Simulation summary

Task: estimate the PBEsol result for four-layer hexagonal barium ruthenate ((0001) biaxial strain, ε = +1.5%).
Answer: strain normal to the (0001) plane -0.889 %